Calculated properties

| Crystal | Case | Theory | Remark | Energy per unit area required to separate the layers [meV/Å^2] | Interlayer spacing d (between the facing atomic planes) [Å] |
|---|---|---|---|---|---|
| 1L-ZrSe2 on polar 1L-CuBiP2Se6 | √3×√3 on 1×1 cells, rotated by 30°, the polar layer strained to fit, the polar layer's dipole towards ZrSe2, which lies on its side with the Cu | optB86b-vdW | not checked against measurements; sensitive to the choice of valence shells | 22.32 | 3.060 |